{"compound": "H-terminated Ge(110) with one H per top-layer Ge atom", "system": "etch step (*Ge)(*GeH)2GeH + F(g) → (*Ge)(*GeH)2Ge• + HF(g) (F• taking H), 1.36 nm² supercell", "method": "r2SCAN+rVV10", "ZPE(separated products) − ZPE(separated reactants) [eV]": 0.05}